First-principles data

## Ca2PtAuAs2 [P-6m2]
r2SCAN+rVV10 results
net magnetic moment μ: 0.00 μB per atom